DFT results

LuScSi2O7 (C2, no. 5), using the YLuSi2O7 cell parameters
functional: PBE
remark: doubtful
hole effective mass (harmonic mean over directions): 2.646 m_0

GeSiC2 (P-6m2)
functional: PBEsol+D3(BJ)-ATM
hole effective mass (harmonic mean over directions): 0.496 m_0

Mg2CdCaS4 (Cm)
functional: PBE
hole effective mass (harmonic mean over directions): 1.595 m_0

NaAgO (I4/mmm, no. 139)
functional: r2SCAN
hole effective mass (harmonic mean over directions): 3.007 m_0